Calculated properties

[DFT-r2SCAN] CaPdCuAl in R3m, no. 160: ε2^inter(0.5 eV) = 39, ε2^inter(0.75 eV) = 12, ε2^inter(1 eV) = 8.0, ε2^inter(1.25 eV) = 11, ε2^inter(1.5 eV) = 5.1, ε2^inter(2 eV) = 3.2
[DFT-r2SCAN] Y3Ag2In in P4/mmm, no. 123: V/N = 24.8 A^3/atom
[DFT-r2SCAN] Sr2AcTaN4 in Pmn2_1, no. 31: distance to the convex hull = 3 meV per atom, E_coh = 5.62 eV/atom, density = 6.58 g/cm³, ΔHf (incl. SOC) = -1.337 eV/atom
[r2SCAN+rVV10] C11H12N2O2 in P-1: E_form = -0.23 eV/atom
[r2SCAN+rVV10] In4SbSe3 in I4/mmm, no. 139: In 5s partial density of states at the Fermi level per eV per In atom = 0.26, In 5p partial density of states at the Fermi level per eV per In atom = 0.14, Sb 5s partial density of states at the Fermi level per eV per Sb atom = 0.019, Sb 5p partial density of states at the Fermi level per eV per Sb atom = 0.20, Se 4p partial density of states at the Fermi level per eV per Se atom = 0.26
[DFT-r2SCAN] ZrAu2Zn8 in Immm, no. 71: EFG tensor eigenvalue Vzz for Zr = -4.83 ×10²¹ V/m², Zr-site field-gradient asymmetry parameter = 0.42, magnitude of e²qQ/h at the Zr site = 20.6 MHz, highest ν_NQR(Zr) = 5.97 MHz
[r2SCAN+rVV10] C10H8CdClN3O2 in P-1, no. 2: Pugh's ratio B/G = 2.89, longitudinal wave speed cL = 2.82 km s⁻¹, transverse sound velocity = 1.37 km s⁻¹, Debye sound velocity vD = 1.54 km s⁻¹, Debye characteristic temperature = 207 K, minimum phonon thermal conductivity = 0.63 W/m-K
[DFT-r2SCAN] Y4ZrSi3 in P-31m, no. 162 (remark: metallic, and in good metals electrons carry most of the heat): Pugh's ratio B/G = 1.44, longitudinal wave speed cL = 5.77 km s⁻¹, transverse sound velocity = 3.46 km s⁻¹, Debye sound velocity vD = 3.83 km s⁻¹, Debye characteristic temperature = 398 K, minimum phonon thermal conductivity = 0.86 W/m-K
[DFT-r2SCAN] Ag2MnSiS4 in I-42m, no. 121: electron effective mass in the ab plane = 0.44 mₑ, c-axis electron effective mass = 0.58 mₑ
[r2SCAN shifted to the HSE06 gap] half-Heusler TiNiSi: long-wavelength index of refraction = 4.30, high-frequency dielectric constant = 18.5, real part of the complex refractive index at 589 nm = 6.09, E_onset (direct absorption, α = 1/μm) = 1.81 eV, computed E_onset − Eg = 0.78 eV, E_onset (direct absorption, α = 10/μm) = 1.92 eV
[DFT-r2SCAN] VRhZn in P4/nmm, no. 129: wavelength of the reflectance dip = 420 nm, dip reflectance = 57 %
[DFT-r2SCAN] Ba2Sr8Zn in C2/m: number of 5p electrons per barium atom in filled states = 6.0, centroid of the occupied Ba 5p PDOS (EF = 0) = -14.67 eV, number of 3d electrons per zinc atom in filled states = 10, centroid of the occupied Zn 3d PDOS (EF = 0) = -7.26 eV
[DFT-r2SCAN] YRhPtSi2 in P4/nmm: ρλ along the worst axis = 61.1 ×10⁻¹⁶ Ω m²
[DFT-r2SCAN] Ca3Ni2Zn2As4 in P-3m1, no. 164: number of 4p electrons per arsenic atom in filled states = 4.6, centroid of the occupied As 4p PDOS (EF = 0) = -2.89 eV
[DFT-HSE06] BaP3 in C2/m, no. 12: computed minimum direct energy gap = 1.07 eV, computed Eg (with SOC) = 0.95 eV
[DFT-r2SCAN] CaNiSn in Pnma, no. 62: g(EF) = 0.54 per eV per atom
[DFT-r2SCAN] BaPdP2O7 in Pnma, no. 62: distance to the convex hull = 0.0 meV per atom, E_coh = 5.35 eV/atom, density = 4.32 g/cm³
[r2SCAN+rVV10] C16H13ClO3S in P-1, no. 2: density of states effective mass for electrons = 9.6 mₑ, Nc at 300 K = 7.5e+20 cm⁻³, energy separation to the next conduction band = 0.04 eV, hole eff. mass = 5.8 mₑ, density of states effective mass of holes = 8.7 mₑ, valence band effective density of states Nv at 300 K = 6.4e+20 cm⁻³
[DFT-r2SCAN] SrIn2Ga2 in I4/mmm, no. 139: lightness in the CIE L*a*b* color space = 83, CIELAB a* (+ red, − green) = -2, CIELAB b* = -2, C* value in CIELAB color space = 3
[DFT-r2SCAN] Y2Sn in Pnma, no. 62: DOS at the Fermi level (SOC included) = 0.48 per eV per atom
[r2SCAN+rVV10] Sr4BiPO in I4mm: shear elastic modulus = 30.5 GPa, Young's modulus E = 75.0 GPa, Poisson ratio (ν) = 0.23, density = 4.96 g/cm³, bulk modulus (K) = 45.7 GPa, universal anisotropy = 0.06
[DFT-r2SCAN] Sc3CuSn3 in C2/m: bulk modulus (K) = 79.8 GPa
[r2SCAN shifted to the HSE06 gap] Li3Tb2YSe6 in C2/m, no. 12 (remark: 4f levels left out): computed E_onset − Eg = 1.14 eV, E_onset (direct absorption, α = 10/μm) = 3.53 eV, absorption coefficient at 589 nm from direct transitions = 0.00 per μm, η_max of an ideal 0.5 μm thick solar cell (direct transitions only) = 0.9 %
[r2SCAN shifted to the HSE06 gap] Na3LiSn2O6 in C2/m: long-wavelength index of refraction = 1.77, high-frequency dielectric constant = 3.13, real part of the complex refractive index at 589 nm = 1.80, long-wavelength Δn = 0.053, birefringence at a wavelength of 589 nm = 0.057, reciprocal dispersive power = 39